iron palladium (FePd) (R-3m)
functional: DFT (PBE)
cell parameter a: 2.716 Å
c-axis lattice parameter: 13.05 Å

hafnium indium carbide MAX phase (P63/mmc), Sn_In defect, under +1.5% of biaxial strain in the (0001) plane (on the ordered crystal's own axes), 25% Sn
functional: DFT (PBE)
cell parameter a: 3.374 Å
c-axis lattice parameter: 14.66 Å
avg. dopant–NN distance (12 neighbors): 3.229 Å
relative change in mean atomic volume: -0.682 %

CdInAlO4 (R3m)
functional: DFT (PBE)
cell parameter a: 3.357 Å
c-axis lattice parameter: 27.22 Å

δ-molybdenum mononitride (P63mc)
functional: DFT (PBEsol)
cell parameter a: 5.681 Å
c-axis lattice parameter: 5.631 Å
experiment: a = 5.725, c = 5.608 Å (hexagonal, N superlattice)